At the r²SCAN+rVV10 level, a surface Si atom (bonded to 4 Co and 2 Si, and to Ru of the adsorbate; 1.5 Å below the adsorbate-free surface's top heavy atom) beside reacted RuO4 (split into O3Ru (on Co and Si) and O (on Co and Si)) on Si-terminated bare CoSi2(111) surface (outermost trilayer Si-Co-Si) (coverage 0.91 per nm²) (remark: other products may be lower) shows a smallest bond length d(Si–Co) of 2.22 angstrom, a longest Si–Co bond length of 2.39 angstrom, a d_min(Si–Si) of 2.57 angstrom, a Si-Si bond length (max) of 2.62 angstrom and a d(Si–Ru_ads) of 2.36 angstrom.